First-principles data

wurtzite ZnO with Sr on 16.7% of the cation sites, stress-free, one quasi-random Zn40Sr8O48 cell, uniform polarization reversal through the layered hexagonal structure | r2SCAN+rVV10 | average volume per cation in the transition-state structure 24.90 Å3 | axial ratio c/a of the saddle-point configuration 1.318 | calculated energy gap (at the transition state) 1.65 eV
gaseous MoH(CO)5⁻, singlet, anion of: pentacarbonylhydridomolybdenum | ωB97X-D3(BJ) | zero-point energy 1.267 eV
VAl3 (I4/mmm), TiAl3-type (D0_22), 0.2 at.% V-rich | RPBE + transition-state theory with r2SCAN vibrations (remark: the same calculation in r2SCAN missed its lab check on diffusion in compounds; uses lower magnetic states in which it wasn't relaxed; a lower path may exist) | in-plane (basal) diffusion activation energy Q at 300 °C for net transport of entire formula units (not tracer diffusion) 2.15 eV | lg(D_⊥c/(cm²/s)) for net, non-tracer transport of complete formula units, T = 100 °C -32.4 | lg(D_⊥c/(cm²/s)) for net, non-tracer transport of complete formula units, T = 300 °C -22.3 | lg(D_⊥c/(cm²/s)) for net, non-tracer transport of complete formula units, T = 400 °C -19.5
Ru (0001), bare, reaction Hf(NMe2)4 → C8H23HfN4* + H* (by C-H scission; Hf(NMe2)4 = tetrakis(dimethylamido)hafnium) at a full inhibitor layer of benzotriazole (bound by benzotriazole → C6H5N3*; 1.9 per nm²), 1.57 nm² supercell | optB88-vdW//r2SCAN+rVV10 (remark: not checked against measurements) | transition-state energy relative to the separated reactants -0.53 eV | transition-state energy relative to the adsorbed state 0.77 eV | change in transition-state energy on inhibition, inhibited minus uninhibited, most favourable site on each surface 2.20 eV | adsorbed-product state energy with respect to the isolated reactants -1.00 eV